monoclinic Pb₅Ge₇ [C2], at the lattice parameters of Sn₅Ge₇ | r2SCAN | mean nearest-neighbour distance 2.721 Å | average nearest-neighbor distance at the 4-coordinate Pb site 3.116 Å